First-principles data

According to r2SCAN, Pb<sub>2</sub>ZnSnTe<sub>4</sub> in P4/mmm, no. 123 has a V/N of 31.8 Å3/atom.